Simulation summary

r2SCAN+U predicts that monoclinic LiCr2P3O10 in P21/m, No. 11 has an E_form of -2.4 eV/atom.

Experimentally, Al2O3 (phase not stated) has a formation enthalpy of -3.474 eV/atom (298.15 K). r2SCAN predicts that Al2O3 in P21/m has an E_form of -3.2 eV/atom.

r2SCAN+rVV10 predicts that orthorhombic Sr3Bi2F in Pnma, No. 62 has an E_form of -1.9 eV/atom.

r2SCAN gives rhombohedral Ba2Au6InSi in R-3m, No. 166 an E_form of -0.6 eV/atom.

Experimentally, Dy2Se3 (phase not stated) has a formation enthalpy of -964 kJ/mol (direct synthesis calorimetry). r2SCAN gives Dy2Se3 in Pnma an E_form of -2.2 eV/atom.

r2SCAN predicts that monoclinic BaCaFeN2 in C2/m, No. 12 has an E_form of -0.8 eV/atom.

r2SCAN+rVV10 predicts that orthorhombic C4H11NO4 in Pca21, No. 29 has an E_form of -0.4 eV/atom.

r2SCAN+U+rVV10 predicts that monoclinic RbLiMn2Cl6 in C2/c, No. 15 has an E_form of -1.8 eV/atom.